Formula, Space group, Case, Functional, Remark, Result
wurtzite AlN, P63mc, "Fe on Al's site, in its lowest form at each charge", DFT-HSE06, not checked against measurements, "ΔE_f (q = 0) at a hydrostatic volume change ΔV/V_0 = -1.5% 55 meV; ΔE_f (q = 0) at a hydrostatic volume change ΔV/V_0 = +1.5% -53 meV; E_form(ε_biax = -2%) − E_form(ε_biax = 0), (001) plane, q = 0 102 meV; E_form(ε_biax = +2%) − E_form(ε_biax = 0), (001) plane, q = 0 -117 meV; strain-induced shift in formation energy for charge state q = 0, uniaxial stress along [100], ε = -1% 18 meV; strain-induced shift in formation energy for charge state q = 0, uniaxial stress along [100], ε = +1% -21 meV"
c-Si, -, "Sn_Si-N_Si pair, charge-state-specific ground-state geometry", DFT-HSE06, -, "formation energy relative to the unstrained crystal at -1.5% hydrostatic volume strain, charge -1, Fermi energy at the valence band edge -130 meV; formation energy relative to the unstrained crystal at +1.5% hydrostatic volume strain, charge -1, Fermi energy at the valence band edge 120 meV; strain-induced change in formation energy of the defect in charge state -1 with the Fermi level at the valence band maximum, most favourable orientation, (001) biaxial strain of +2% -29 meV; E_form(ε = -1%) − E_form(ε = 0), uniaxial σ ∥ [110], q = -1, E_F = E_V, lowest-energy orientation -191 meV; E_form(ε = +1%) − E_form(ε = 0), uniaxial σ ∥ [110], q = -1, E_F = E_V, lowest-energy orientation -69 meV"
hexagonal GaN, -, "H_i-Si_Ga pair, charge-state-specific ground-state geometry", DFT-HSE06, not checked against measurements, "ΔE_f (q = 0) at a hydrostatic volume change ΔV/V_0 = -1.5% -52 meV; ΔE_f (q = 0) at a hydrostatic volume change ΔV/V_0 = +1.5% 50 meV; E_form(ε_biax = -2%) − E_form(ε_biax = 0), (001) plane, q = 0 -178 meV; E_form(ε_biax = +2%) − E_form(ε_biax = 0), (001) plane, q = 0 156 meV; formation energy at -1% strain under [100] uniaxial stress relative to the unstrained crystal, charge state 0, energetically most favourable orientation -38 meV; formation energy at +1% strain under [100] uniaxial stress relative to the unstrained crystal, charge state 0, energetically most favourable orientation 10 meV"
GaInO4Zn, P2/m, "point defect Cr_Ga, no cation disorder, lowest-energy defect geometry at each charge", DFT-HSE06, the supercell may bias an open shell's anisotropy; not checked against measurements, "ΔE_f (q = 0) at a hydrostatic volume change ΔV/V_0 = -1.5% 11 meV; ΔE_f (q = 0) at a hydrostatic volume change ΔV/V_0 = +1.5% -12 meV; E_form(ε_biax = -2%) − E_form(ε_biax = 0), (001) plane, q = 0 89 meV; E_form(ε_biax = +2%) − E_form(ε_biax = 0), (001) plane, q = 0 -68 meV; strain-induced shift in formation energy for charge state q = 0, uniaxial stress along [100], ε = -1% -19 meV; strain-induced shift in formation energy for charge state q = 0, uniaxial stress along [100], ε = +1% 18 meV"